We ran ωB97X-D3(BJ) on the Rh(CH3)F5···Al(CH3)2F product complex formed by gas-phase ligand exchange between RhF6 and Al(CH3)3 (quartet) and found that its aluminum–fluorine distance for the bond that the reaction forms is 1.67 angstrom and its bond order (Mayer) of the Al–F bond formed on going from reactants to products is 1.08.

We ran ωB97X-V on the Mo(CH3)F4···Al(CH3)2F product complex formed by gas-phase ligand exchange between MoF5 and Al(CH3)3 (doublet) and found that its aluminum–fluorine distance for the bond that the reaction forms is 1.79 angstrom and its bond order (Mayer) of the Al–F bond formed on going from reactants to products is 0.62.

When an intermediate species in the vapor-phase ligand exchange of WF6 with AlH(CH3)2 producing WHF5 and Al(CH3)2F (singlet, with both the old and the new bonds) is calculated with ωB97X-D3(BJ), the aluminum–fluorine distance for the bond that the reaction forms is 1.79 angstrom and the bond order (Mayer) of the Al–F bond formed on going from reactants to products is 0.63.

We ran DFT (r2SCAN) on Al on one Mo site paired with F displaced from the center of a second, vacant Mo site in Mo in Im-3m (108-site supercell) and found that its pair separation r(Al–F) for the most stable structure identified is 2.45 angstrom.

We ran ωB97X-D3(BJ) on the Mo(CH3)F5···Al(CH3)2F product complex formed by gas-phase ligand exchange between MoF6 and Al(CH3)3 (singlet) and found that its aluminum–fluorine distance for the bond that the reaction forms is 1.82 angstrom and its bond order (Mayer) of the Al–F bond formed on going from reactants to products is 0.55.

We ran ωB97X-D3(BJ) on the HfClF3···AlCl2F product complex formed by gas-phase ligand exchange between HfF4 and AlCl3 (singlet) and found that its aluminum–fluorine distance for the bond that the reaction forms is 1.78 angstrom and its bond order (Mayer) of the Al–F bond formed on going from reactants to products is 0.67.

When the initial complex of RhF6 with AlCl3 on the gas-phase ligand-exchange pathway to RhClF5 + AlCl2F (quartet) is calculated with ωB97X-D3(BJ), the aluminum–fluorine distance for the bond that the reaction forms is 1.81 angstrom and the bond order (Mayer) of the Al–F bond formed on going from reactants to products is 0.61.

We ran ωB97X-D3(BJ) on the prereactive complex in the gas-phase abstraction reaction of AlF3 with SiCl3 forming AlF2 and SiCl3F (doublet) and found that its interatomic distance R(Al-F) for the bond cleaved during the reaction is 1.68 angstrom, its MBO of the Al–F bond that breaks in the reaction is 0.96, its silicon–fluorine distance for the bond that the reaction forms is 2.62 angstrom and its bond order (Mayer) of the Si–F bond formed on going from reactants to products is 0.10.

When the transition state of the gas-phase ligand exchange MoF6 + AlH3 → MoHF5 + AlH2F (singlet path, step 2 of 2) is calculated with ωB97X-D3(BJ), the aluminum–fluorine distance for the bond that the reaction forms is 1.73 angstrom and the bond order (Mayer) of the Al–F bond formed on going from reactants to products is 0.76.

When an intermediate of the gas-phase ligand exchange ZrF4 + Al(CH3)3 → Zr(CH3)F3 + Al(CH3)2F (singlet, with both the old and the new bonds) is calculated with ωB97X-D3(BJ), the aluminum–fluorine distance for the bond that the reaction forms is 1.80 angstrom and the bond order (Mayer) of the Al–F bond formed on going from reactants to products is 0.65.

When the initial complex of MoF6 with Al(CH3)2Cl on the gas-phase ligand-exchange pathway to MoClF5 + Al(CH3)2F (singlet) is calculated with ωB97X-D3(BJ), the aluminum–fluorine distance for the bond that the reaction forms is 2.13 angstrom and the bond order (Mayer) of the Al–F bond formed on going from reactants to products is 0.18.

When the RuH(O)F3···AlH2F product complex formed by gas-phase ligand exchange between RuOF4 and AlH3 (singlet) is calculated with ωB97X-D3(BJ), the aluminum–fluorine distance for the bond that the reaction forms is 1.79 angstrom and the bond order (Mayer) of the Al–F bond formed on going from reactants to products is 0.62.

When the transition state of the gas-phase ligand exchange PtF6 + AlCl3 → PtClF5 + AlCl2F (triplet path) is calculated with ωB97X-D3(BJ), the distance between the Al and F atoms of the bond being made is 1.74 angstrom and the Mayer bond order of the developing aluminum–fluorine bond is 0.80.

We ran B3LYP-D4/C-PCM on the intermediate in the aqueous cleavage of the Al-F bond of [AlF(H2O)4-F]⁺ by F⁻ (3 further explicit waters, etchant at 1 mol/L, a path on which the metal first binds the new group; at this point: with the bond whole and a new group other than water on the metal) and found that its internuclear distance of the scissile Al–F bond to the leaving group is 1.768 angstrom.

We ran ωB97X-D3(BJ) on the GaHF2···Al(CH3)2F product complex formed by gas-phase ligand exchange between GaF3 and AlH(CH3)2 (singlet) and found that its aluminum–fluorine distance for the bond that the reaction forms is 1.84 angstrom and its bond order (Mayer) of the Al–F bond formed on going from reactants to products is 0.56.

When the transition state for the gas-phase ligand-exchange reaction WF6 + AlCl3 → WClF5 + AlCl2F (singlet path, step 2 of 2) is calculated with ωB97X-D3(BJ), the aluminum–fluorine distance for the bond that the reaction forms is 1.77 angstrom and the bond order (Mayer) of the Al–F bond formed on going from reactants to products is 0.70.

We ran ωB97X-D3(BJ) on the transition state of the gas-phase ligand exchange SiF4 + Al(CH3)2Cl → SiClF3 + Al(CH3)2F (singlet path, step 1 of 2) and found that its aluminum–fluorine distance for the bond that the reaction forms is 1.87 angstrom and its bond order (Mayer) of the Al–F bond formed on going from reactants to products is 0.49.

We ran ωB97X-D3(BJ) on the HfF3I···AlFI2 product complex formed by gas-phase ligand exchange between HfF4 and AlI3 (singlet) and found that its aluminum–fluorine distance for the bond that the reaction forms is 1.79 angstrom and its bond order (Mayer) of the Al–F bond formed on going from reactants to products is 0.65.

We ran ωB97X-D3(BJ) on the vapor-phase ligand metathesis of AlF3 with Si2H6 giving AlHF2 and SiH3SiH2F and found that its length of the reacting Al–F bond in the first reactant is 1.64 angstrom, its MBO(Al–F) for the reacting bond in the first reactant is 1.15, its Hirshfeld partial charge on the Al atom of the first reactant is 0.86 e, its reacting Si-H bond distance in reactant 2 is 1.49 angstrom, its Mayer bond order of the reacting Si-H bond in the second reactant is 0.95 and its Hirshfeld charge q(Si) at the reaction centre of the second reactant is 0.2 e.